the reaction Mo(CH2CHCHCH)* → Mo* + CH2CHCHCH* on Mo(110); harmonic transition-state theory on r2SCAN+rVV10//rev-vdW-DF2 (remark: the same calculation in rev-vdW-DF2 missed its lab check on barriers); log10(k<sub>f</sub>/s⁻¹) at 200 °C: 5.0; log10(k<sub>f</sub>/s⁻¹) at 300 °C: 6.3; log10(k<sub>f</sub>/s⁻¹) at 400 °C: 7.2; log10(k<sub>rev</sub>/s⁻¹) at 300 °C, per site at unit coverages: 5.7
aqueous conversion of [Au(C2H4NO2)(H2O)] (linear, singlet, ligand bound by 1 amine N) to [Au(C2H5NO2)(OH)] (linear, singlet, ligand bound by 1 amine N, protonated at carboxyl O), balanced by liquid water; ligand, in any protonation state: glycinate; PBE0-D3(BJ)/SMD//B3LYP-D4 with no outer waters (remark: not checked against measurements); standard Gibbs energy change (ΔG°, 25 °C): -2.0 kJ/mol
polar orthorhombic (Pca21) ZrO<sub>2</sub> with Ca on 3.12% of the cation sites and Ta on 6.25% of the cation sites, fully relaxed at zero stress, one Zr<sub>29</sub>Ta<sub>2</sub>CaO<sub>64</sub> special quasirandom structure, uniform switching path that exchanges the polar and spacer layers; r2SCAN+rVV10 (remark: not checked against measurements); reaction energy of polarization switching, E<sub>final</sub> − E<sub>initial</sub>, without dopant rearrangement: 0.2 meV per formula unit; P<sub>s</sub> along c (ΔP/2): 53.8 μC/cm²
MoO<sub>2</sub>Br(ads) on hex. MoSi<sub>2</sub>(10-11) (Si-term.); r2SCAN+rVV10//rev-vdW-DF2 (remark: the same calculation in rev-vdW-DF2 missed its lab check on binding energies); ΔG<sub>ads</sub> (harmonic approximation, 200 °C, 10 Pa): -3.65 eV; ΔG<sub>ads</sub> (harmonic approximation, 300 °C, 10 Pa): -3.34 eV; ΔG<sub>ads</sub> (harmonic approximation, 400 °C, 10 Pa): -3.04 eV
reaction C2H2* → 2 CH* on Si-terminated C49-TiSi2(021) (axes a < c < b); rev-vdW-DF2 (remark: this method missed its lab check); barrier height from the adsorbed reactant to the transition state: 0.68 eV; E<sub>a</sub>,app (from the gas-phase reactant): -1.73 eV
HfI4 adsorbed on Ir(111), with a quarter layer of O in fcc hollows (2×2), coverage 0.98 per nm², reacted: split into HfI3 (on Ir and O) and I (on Ir), 1 Hf-I bond opened; r2SCAN+rVV10 (remark: not checked against measurements; other products may be lower); adsorption energy with surface reaction, referenced to the gas-phase molecule (exothermic negative): -5.13 eV
clean α-Al<sub>2</sub>O<sub>3</sub>(0001) surface, ordered monolayer of the alcohol C10H5F17O (R-OH → RO* + H*, R = 1H,1H,2H,2H-perfluorodecyl, H* on a surface anion); BEEF-vdW on rev-vdW-DF2 geometries (remark: not checked against measurements; a small difference, which magnifies errors; at one density or more, a surface atom has sunk, which raises the work function, and another form may be as low); energy change per molecule added on taking the packing density from 2.04 to 2.56 per nm² (negative if energy is released): -0.5 eV
Ca2InN (Cmcm), r2SCAN structure, axes a < c < b; r2SCAN+SOC; ρ₀λ product along a (constant mean free path approximation): 17.7 ×10⁻¹⁶ Ω m²; resistivity–mean free path product for transport along b, constant-λ approximation: 519 ×10⁻¹⁶ Ω m²; ρ₀λ product along c (constant mean free path approximation): 37.1 ×10⁻¹⁶ Ω m²; product of bulk resistivity and electron mean free path ρ<sub>0λ</sub> (constant λ, conductivity averaged over directions): 35.2 ×10⁻¹⁶ Ω m²
monoclinic hafnia (P2<sub>1</sub>/c), vacancy-assisted diffusion of substitutional silicon on hafnium sites, path: the lowest for long-range travel along one line, charge -4; PBEsol (remark: not checked against measurements); migration barrier: 4.37 eV
clean m-ZrO<sub>2</sub>(-111), surface Zr atom (bonded to 7 O, and to O of the adsorbate; 1.5 Å below the adsorbate-free surface's top heavy atom) beside reacted H2O2 (split into HO2 (on Zr) and H (on O)), at a coverage of 0.75/nm²; r2SCAN on r2SCAN+rVV10 geometries (remark: other products may be lower); ground-state Bader charge of Zr: 2.66 e; Bader charge on Zr in the core-hole state, including the charge of the hole: 2.70 e
SiCO glass without hydrogen (carbon content 9 at.%, represented by Si<sub>42</sub>C<sub>10</sub>O<sub>64</sub>), reaction Si-O + HF → Si-F + H-O of one molecule with one Si-O bond, for one 1.67 Å Si–O bond chosen for its low-energy transition state, attacked Si coordinated by 4 O, leaving O by 2 Si, Si–O–Si angle 133°; PBE0-D3(BJ) on r2SCAN+rVV10 geometries (remark: not checked against measurements; the glass is a bond-switching model); E(pre-reaction complex) − E(empty glass) − E(free molecule): -0.50 eV
MoF<sub>5</sub>···HI precursor complex on the gas-phase protolysis pathway to MoF<sub>4</sub>I + HF, 2S+1 = 2; ωB97X-D3(BJ); Mo-F bond length (bond that breaks during the reaction): 1.82 Å; Mayer bond order (MBO) of the Mo–F bond cleaved during the reaction: 0.93; H-I bond length (bond that breaks during the reaction): 1.61 Å; Mayer bond order (MBO) of the H–I bond cleaved during the reaction: 0.97; Mo–I separation for the bond created by the reaction: 2.97 Å; Mayer bond order of the new Mo–I bond made by the reaction: 0.47
beryllium-doped wurtzite ZnO (8.33% of cation sites), (0001) film, +2% biaxial strain, one Zn<sub>44</sub>Be<sub>4</sub>O<sub>48</sub> SQS, single-domain; r2SCAN (remark: not checked against measurements); stiffness tensor element c<sub>11</sub>: 210 GPa; stiffness tensor element c<sub>12</sub>: 115 GPa; stiffness tensor element c<sub>13</sub>: 106 GPa; stiffness tensor element c<sub>33</sub>: 194 GPa; stiffness tensor element c<sub>44</sub>: 47 GPa
first transition state in the aqueous cleavage of the Si-H bond of Si(SiH3)(CH3)(OH)-H (a cluster model of silicon with carbon) by water, 3 further explicit waters, in pure water, associative path; at this point: Si-O forms and H transfer; ωB97M-V/SMD//B3LYP-D4; Si-H WBO (bond to leaving group): 0.76; charge of the central Si in Knizia's intrinsic atomic orbital scheme: 1.11 e; IAO charge on the leaving H: -0.29 e; Wiberg bond order (WBO) of the forming silicon–oxygen bond: 0.55
amorphous In-Zn-O with In:Zn = 1:3, O atom (neighbours Zn at 2.00 Å (which has 4 O), Zn at 2.02 Å (4 O), Zn at 2.13 Å (4 O), In at 2.16 Å (5 O)), quenched structure 1, no defects, broadening of 1 eV, energy axis shifted so the ZnO peak matches experiment; r2SCAN with a full core hole (remark: such values missed their lab check; a learned potential made the glass); oxygen K-edge XAS onset (0.25 Mb cross-section threshold): 531.92 eV; O K-edge XAS intensity-weighted average energy (IWAE, 528–548 eV): 538.28 eV; position of the 1st of 2 absorption peaks at the O K edge: 533.8 eV; energy of the 2nd of 2 peaks in the O K-edge XANES: 535.7 eV
Ru(0001)-p(2×2)-O (θ = 1/4, hcp sites), C atom (bonded to H, 2 C and Co; one of 5 alike) of intact adsorbed CoCp(CO)2, at a coverage of 0.99/nm²; r2SCAN ΔSCF on r2SCAN+rVV10 geometries (remark: its lab check passed, but had no case like this); C 1s binding energy (referenced to the Fermi level, calibrated to one measured line): 284.51 eV
Cu(111) (clean surface), reaction Ru(EtCp)2 → Ru(EtCp)* + EtCp* (Ru(EtCp)2 = bis(ethylcyclopentadienyl)ruthenium) at a full inhibitor layer of butylamine (bound by BuNH2 → C4H10N* + ½ H2; 6.1 per nm²), less one molecule per cell,, 1.48 nm² surface unit cell; r2SCAN+rVV10 (remark: not checked against measurements; from a constrained structure, not a true saddle; the inhibitors move aside, over an unknown barrier); transition-state energy referenced to the reactants at infinite separation: 5.51 eV; E<sub>a</sub> from the adsorbed state: 6.24 eV; increase in TS energy caused by the inhibitor, relative to the uninhibited surface, each at its best site: 5.64 eV
Ga<sub>2</sub>O<sub>3</sub> (amorphous), O atom (bonded to 3 Ga; 3.06 Å from the defect) at an O vacancy (charge 0; the missing O was bonded to 3 Ga; nearest metals Ga at 1.1 Å, Ga at 1.7 Å, Ga at 2.6 Å, Ga at 3.1 Å and Ga at 3.5 Å); LAK on r2SCAN geometries (remark: such values missed their lab check; a learned potential made the glass); C_Q (e²qQ/h) of ¹⁷O: 5.39 MHz
two-atom system of uncharged Si and Ba in free space, lowest state found, E<sub>int</sub>/V<sub>nn</sub>, with V<sub>nn</sub> the nuclear repulsion energy; scalar-relativistic r2SCAN (remark: not checked against measurements); interatomic screening function at 0.25 Å separation: 0.181; interatomic screening function at 0.3 Å separation: 0.145; interatomic screening function at 0.35 Å separation: 0.115; interatomic screening function at 0.4 Å separation: 0.0921; interatomic screening function at 0.45 Å separation: 0.0750; interatomic screening function at 0.5 Å separation: 0.0623
HfO<sub>2</sub> (Pca2₁) doped with Ce at 12.5% of the cation sublattice, fully relaxed, one Hf<sub>28</sub>Ce<sub>4</sub>O<sub>64</sub> special quasirandom structure (SQS), single-domain, x_1 along the long axis and x_3 along P, with P referenced to fluorite; PBEsol (remark: not checked against measurements); stiffness tensor element c<sub>44</sub>: 84 GPa; stiffness tensor element c<sub>55</sub>: 81 GPa; stiffness tensor element c<sub>66</sub>: 116 GPa
diffusion of O toward the bulk at the Al/Ni-terminated NiAl(110) surface, oxygen coverage 1.4 nm⁻², from the most favorable site on the surface to the most favorable one at most 2.15 Å beneath it; rev-vdW-DF2 (remark: not checked against measurements; the saddle leads back to the surface on both sides, so it isn't this hop's and may be wrong); attempt frequency at 300 °C: 6.5e+12 s⁻¹
monoclinic (P21/c) HfO2 with Ti on 9.38% of the cation sites, stress-free, one quasi-random Hf29Ti3O64 cell; HSE06 (remark: not checked against measurements); calculated band gap (counting any defect levels): 4.69 eV
amorphous In-Ga-O with In:Ga = 1:2, In atom (neighbours O at 2.10, 2.15, 2.15, 2.16 and 2.28 Å; nearest metal Ga at 3.01 Å; 2.02 Å from the defect) at an O vacancy (charge +1; the missing O was bonded to 2 In and 2 Ga; nearest metals Ga at 1.7 Å, In at 2.0 Å, In at 2.4 Å, Ga at 2.5 Å and Ga at 3.4 Å); r2SCAN (remark: not checked against measurements; a learned potential made the glass; this method's Ga and In couplings were 30 to 70% too small in two measured radicals; the isotropic part lacks core polarization; this form is never the stable one in HSE06); isotropic hyperfine constant A<sub>iso</sub> of ¹¹⁵In: 1107 MHz; weakest principal hyperfine coupling to the indium-115 nucleus: 1053 MHz; principal ¹¹⁵In hyperfine coupling constant of intermediate magnitude: 1058 MHz; ¹¹⁵In HFCC (largest-magnitude principal component): 1212 MHz
amorphous In-Ga-Zn-O (In:Ga:Zn = 3:1:1), O atom (of a hydroxyl; neighbours Zn at 2.12 Å (which has 4 O), In at 2.20 Å (5 O), In at 2.27 Å (4 O); H at 0.985 Å; 0.99 Å from the defect) at interstitial H (charge -1; as a hydroxyl; nearest metals In at 2.5 Å, Zn at 2.7 Å, In at 2.7 Å, In at 2.8 Å and Zn at 3.1 Å); HSE06 on r2SCAN geometries (remark: such values missed their lab check; a learned potential made the glass; it may ionize in a larger cell; metals trap two of the electrons, and in HSE06 such forms are almost never as stable as charge +1); C_Q (e²qQ/h) of ¹⁷O: -5.48 MHz; quadrupolar asymmetry: 0.31
InGaZnO<sub>4</sub> (amorphous), In atom (bonded to 6 O; 3.94 Å from the defect) at interstitial H (charge -1; as H on metal; nearest metals Zn at 1.7 Å, In at 1.9 Å, Zn at 2.4 Å, In at 3.1 Å and Ga at 3.5 Å); HSE06 on r2SCAN geometries (remark: such values missed their lab check, which had only other elements; a learned potential made the glass; usually not the lowest form at this charge); ¹¹⁵In quadrupolar coupling constant C_Q: -162 MHz
gaseous Si(iBu)F2, name: difluoro(isobutyl)silicon; ωB97X-D3(BJ); vibrational zero-point energy: 3.501 eV
aqueous [Ni(C2H4NO2)(H2O)4]⁺, octahedral, triplet, ligand bound by 1 amine N and 1 carboxyl O; ligand, in any protonation state: glycinate; B3LYP-D4/C-PCM with no outer waters; distance from the Ni center to the coordinated carboxyl oxygen: 2.033 Å; length of the bond between Ni and the amine N of the ligand: 2.069 Å; shortest Ni–OH2 bond length: 2.110 Å; longest Ni–water bond distance: 2.123 Å
the transition state in the aqueous cleavage of the Ge-H bond of Ge(SiH3)3-H (a cluster model of SiGe) by water, 3 further explicit waters, in pure water, direct path with no adduct; at this point: Ge-O forms, Ge-H breaks and H transfer; ωB97M-V/SMD//B3LYP-D4; Ge-H WBO (bond to leaving group): 0.52; charge of the central Ge in Knizia's intrinsic atomic orbital scheme: 0.13 e; IAO charge on the leaving H: -0.30 e; Wiberg bond order (WBO) of the forming germanium–oxygen bond: 0.35
amorphous SiO<sub>2</sub> with 4.1 OH per 100 Å² of surface, inhibitor layer of butyltrihydroxysilane (bound by Si(nBu)(OH)3 + H* → SiC4H11O2* + H2O), 1.45 nm² surface unit cell; HSE06-D3(BJ)//r2SCAN+rVV10 (remark: r2SCAN+rVV10 missed its lab check on layers' densities and losses; one patch of a glass that a learned potential made; the slab has a lower form); reaction energy per newly adsorbed molecule as the surface density rises from 0 to 0.7 molecules/nm²: -1.14 eV; reaction energy per newly adsorbed molecule as the surface density rises from 0.7 to 1.4 molecules/nm²: -0.85 eV; reaction energy per newly adsorbed molecule as the surface density rises from 1.4 to 2.1 molecules/nm²: -0.81 eV; reaction energy per newly adsorbed molecule as the surface density rises from 2.1 to 2.8 molecules/nm²: -0.85 eV; reaction energy per newly adsorbed molecule as the surface density rises from 2.8 to 3.4 molecules/nm²: -0.44 eV
gas-phase oxygen atom transfer reaction MoO<sub>2</sub>F<sub>2</sub> + CO → MoOF<sub>2</sub> + CO<sub>2</sub>; transition-state theory with Eckart tunneling on r2SCAN-D4//ωB97X-D3(BJ) (remark: the same calculation in ωB97M-V missed its lab check on rates; needs a change of spin, so may be far slower); singlet-channel log₁₀[k<sub>∞</sub>(100 °C)/(cm³ molecule⁻¹ s⁻¹)]: -25.7; singlet-channel log₁₀[k<sub>∞</sub>(200 °C)/(cm³ molecule⁻¹ s⁻¹)]: -23.1; singlet-channel log₁₀[k<sub>∞</sub>(300 °C)/(cm³ molecule⁻¹ s⁻¹)]: -21.4; singlet-channel log₁₀[k<sub>∞</sub>(400 °C)/(cm³ molecule⁻¹ s⁻¹)]: -20.2
reaction Mo((CH3)3CNH)(NH2)* → Mo((CH3)3CNH2)(NH)* on Mo/N-terminated β-Mo2N(001); harmonic transition-state theory on RPBE//rev-vdW-DF2; decadic logarithm of the backward rate coefficient in s⁻¹ at 300 °C: 4.2
CsCl-type MgRh; TASK (remark: not checked against measurements); combined area of the spin-up and spin-down Fermi surfaces: 39.6 Å⁻²; v<sub>F</sub> (Fermi-surface average): 8.89 ×10⁵ m/s; N(E<sub>F</sub>): 0.415 states/(eV atom)